{"compound": "monoclinic zirconia", "space_group": "P21/c, no. 14", "system": "N substitutional on O, charge +2, spin 1/2, on the O site with 3 Zr at a mean 2.09 Å, about C1 symmetry, nucleus: Zr with 7 O at 2.07 to 2.30 Å, 3.13 Å from the atom with the most spin", "method": "hybrid DFT (HSE06)", "remark": "the isotropic part lacks core polarization", "⁹¹Zr anisotropic hyperfine coupling constant b (A∥ = a + 2b) [MHz]": -1.85}
{"compound": "amorphous InGaZnO4 of low density (4.75 g/cm³)", "system": "O atom (bonded to 2 In and 1 Ga at 1.81 to 2.12 Å), defect-free, quenched sample 8", "method": "r²SCAN with semicore states", "remark": "such values missed their lab check; a learned potential made the glass", "C_Q (e²qQ/h) of ¹⁷O [MHz]": 4.69}
{"compound": "methylated a-SiO2 representing SiOCH, with surface densities of 2.8 nm⁻² for Si-CH3 and 1.4 nm⁻² for OH", "system": "reaction O-[C4H12NSi]* + Ru(dmpd)2 → O-Ru(dmpd)* + [C4H12NSi]dmpd (Ru(dmpd)2 = bis(2,4-dimethylpentadienyl)ruthenium) at a full inhibitor layer of bis(dimethylamino)dimethylsilane (bound by SiMe2(NMe2)2 + H* → SiC4H12N* + C2H7N; 0.7 per nm²), cell footprint 1.45 nm², gas pressure set to 10 Pa", "method": "transition-state theory on r²SCAN+rVV10", "remark": "not checked against measurements; from a constrained structure, not a true saddle; one patch of a glass that a learned potential made; the slab may have a lower form; with estimated vibrations", "log10 of the first-order pre-exponential factor for reaction of the adsorbed species in s⁻¹ at 250 °C": 14.4, "log k (base 10, k in s⁻¹) for the surface reaction from the adsorbed state at 250 °C": -31.1}
{"compound": "untwisted (0°) bilayer of PtSe2 atop SnS2 under in-plane interlayer translation from AbC AbC to AbC BcA", "system": "anion positions in capital letters, lowest plane first, strained to remove the lattice mismatch", "method": "DFT-LDA", "remark": "not checked against measurements", "lattice parameter a [Å]": 3.649, "change in electrostatic potential difference across the slab (vacuum above minus vacuum below) [mV]": 90.6, "half the magnitude of the change in 2D out-of-plane polarization on switching [pC/m]": 0.401, "sliding barrier (out of AbC AbC stacking) [meV per unit cell]": 32.89, "sliding barrier per area (out of AbC AbC stacking) [meV/Å²]": 2.852, "sliding barrier (out of AbC BcA stacking) [meV per unit cell]": 28.56}
{"compound": "bare cubic TaN(100), distorted", "system": "N atom (bonded to N and O, and to Ta of the surface) of intact adsorbed N2O, coverage 0.65 per nm²", "method": "r²SCAN ΔSCF on r²SCAN+rVV10 geometries", "remark": "its lab check passed, but had no case like this; the thin slab distorts; the surface is metastable, as it has a lower form; the slab is probably too thin, so it may be 0.4 eV off; at best metastable, as a reacted form is lower", "nitrogen 1s electron binding energy below the Fermi level after calibration against a single experimental peak [eV]": 399.45, "XPS chemical shift of N 1s from the substrate component [eV]": 1.02, "initial-state contribution to the N 1s core-level shift relative to the substrate peak [eV]": 0.97, "final-state (screening) contribution to the N 1s binding energy shift from the substrate line [eV]": 0.05}
{"compound": "gaseous SiCpMe", "system": "name: (cyclopentadienyl)(methyl)silicon", "method": "binary-encounter-Bethe (BEB) theory on Hartree-Fock orbitals with an ωB97M-V threshold", "remark": "not checked against measurements", "total electron-impact ionization cross section at 10 eV [Å²]": 0.964, "total electron-impact ionization cross section at 12 eV [Å²]": 2.29, "total electron-impact ionization cross section at 15 eV [Å²]": 4.11, "total electron-impact ionization cross section at 20 eV [Å²]": 7.87, "total electron-impact ionization cross section at 30 eV [Å²]": 13.2, "total electron-impact ionization cross section at 50 eV [Å²]": 17.2}
{"compound": "H interstitial near the amorphous Al2O3/amorphous InGaZnO4 interface", "system": "4.5 Å from interface 1 in a-InGaZnO4, bonded to 1 O for q = +1 and to 1 Ga for q = -1, EF at the VBM of a-InGaZnO4, relative to H2 molecules", "method": "HISS", "remark": "one site in one model; not checked against measurements", "formation energy of the defect with charge q = -1 [eV]": 3.59}
{"compound": "platinum dialuminide", "space_group": "Fm-3m, no. 225", "system": "chlorine trapped by the platinum vacancy, Cl coordinated by 8 Al", "method": "RPBE on rescaled r²SCAN geometries", "remark": "not checked against measurements; a lower, broken-up form of the interstitial isn't counted", "binding energy of interstitial chlorine to the vacancy excluding ZPE (positive for attraction) [eV]": 3.76, "Cl–vacancy binding energy (relative to interstitial Cl, positive for attraction, with r2SCAN ZPE correction) [eV]": 3.77}
{"compound": "first intermediate in the aqueous cleavage of the Y-O bond of Y(OH)2(H2O)-OY(OH)2(H2O) (a cluster model of Y2O3) by H2O2 (keeping its O-O bond)", "system": "3 further explicit waters, etchant at 1 mol/L, a path on which the metal first binds the new group; at this point: with the bond whole and a new group other than water on the metal", "method": "B3LYP-D4/C-PCM", "internuclear distance of the scissile Y–O bond to the leaving group [Å]": 2.285}
{"compound": "CH3CH2CH2CH3(a) → CH3CH2CH2CH2(a) + H(a) on the Si-terminated (111) face of CoSi2", "method": "rev-vdW-DF2", "remark": "this method missed its lab check", "intrinsic activation energy of the surface step, from the adsorbed reactant [eV]": 1.27, "transition-state energy referenced to the vapour-phase reactant [eV]": 0.91}
{"compound": "aqueous Ge(SiH3)2F-SiH3 + HF reaction (Ge–Si cleavage, SiGe cluster model)", "system": "associative pathway, 3 additional explicit waters, etchant concentration 1 mol/L", "method": "PBE0-D3(BJ)/SMD//B3LYP-D4", "remark": "this method missed its lab check; in ωB97M-V/SMD it lies below a neighboring minimum, so is no barrier from that side", "Gibbs free energy of the first transition state (Ge-F bond formation and H transfer) relative to the separated reactants at 25 °C [kJ/mol]": 35.4}
{"compound": "gas-phase ion-pair formation e⁻ + MoCl5(SMe2) → MoCl5⁻ + Me2S⁺ + e⁻", "method": "PBE0-D3(BJ)//ωB97X-D3(BJ)", "remark": "not checked against measurements", "reaction threshold energy from thermochemistry at 0 K [eV]": 5.25}
{"compound": "Si0.5Ge0.5(100)-(2×1), with one H on each dimer atom", "system": "etch step (*Ge)2GeF2 + HF(g) → (*Ge)GeF3 + *GeH (HF breaking the Ge-Ge back bond; once the site has reacted with 1 HF), 1.22 nm² cell", "method": "rev-vdW-DF2//r²SCAN+rVV10", "remark": "r2SCAN+rVV10 missed its lab check on barriers; one random arrangement of the alloy", "forward activation barrier starting from the adsorbed reactant [eV]": 1.78, "transition-state energy relative to the separated reactants [eV]": 1.36, "barrier height for the reverse reaction [eV]": 1.39}
{"compound": "gas-phase dissociative ionization e⁻ + BMe2(NEtMe) → BMe(NEtMe) + CH3⁺ + 2 e⁻", "method": "B2GP-PLYP-D3(BJ)//ωB97X-D3(BJ)", "remark": "not checked against measurements", "reaction threshold energy from thermochemistry at 0 K [eV]": 14.02}
{"compound": "AlFI2 adsorbed on Al-terminated γ-TiAl(110)", "method": "detailed balance with unit sticking on optB88-vdW//rev-vdW-DF2", "remark": "the same calculation in rev-vdW-DF2 missed its lab check on binding energies; some starts fell apart, so it may be short-lived", "log10 of the thermal desorption rate constant k_des in s⁻¹ at 200 °C": -6.7, "log10 of the thermal desorption rate constant k_des in s⁻¹ at 300 °C": -2.5, "log10 of the thermal desorption rate constant k_des in s⁻¹ at 400 °C": 0.4}
{"compound": "pristine W(110)", "system": "ordered monolayer of the amine C4H11N (R-NH2 → RNH2*, R = butyl), packing density 3.54 molecules/nm², 1 per supercell", "method": "optB88-vdW on rev-vdW-DF2 geometries", "remark": "this kind of calculation missed its lab check; such changes were mostly too negative; noisy by about 0.05 eV", "work function shift ΔΦ on coating [eV]": -2.56}